| crystal | symmetry | case | functional | remark | theoretical Eg [eV] | measured |
|---|---|---|---|---|---|---|
| CsVBr3 | No. 194 | no spin | PBE0 | - | 0.00 | - |
| AsPS4 | I-4 | - | DFT (LDA) | doubtful: the gap is so narrow that the bands may be crossed or inverted | 0.09 | - |
| rutile TiO2 | No. 136 | +1% biaxial strain in the (001) plane, other dimensions held | GW (G0W0 from PBEsol) | - | 3.18 | unstrained TiO2 (rutile, P42/mnm): band gap = 3.0 eV (direct) |
| ordered BeZnS1.5Se0.5 | No. 156 | - | HSE06+D3(BJ) | - | 4.05 | - |
| SnGe2Si3N8 | C2/m | - | DFT (LDA) | - | 1.23 | - |
| LaYGa2S6 | No. 155 | at 15 GPa | AM05 | - | 0.63 | - |
| ordered Cd0.5Zn0.5S | No. 115 | - | HSE06@PBE | - | 2.52 | - |
| CrNbS4 | Cmmm | - | DFT (LDA) | - | 0.00 | - |
| AgCu | No. 156 | -2.25% biaxial strain in the (11-20) plane | r2SCAN+D4 | - | 0.00 | - |
| InSi2SbO8 | I-4m2 | - | LDA+U | - | 1.18 | - |
| GeO | Cmce | - | hybrid DFT (HSE06) | - | 2.73 | - |
| ordered Sn0.5Si0.5O2 | No. 3 | +2% biaxial strain in the (001) plane, other dimensions held | HSE06@PBE | - | 4.41 | - |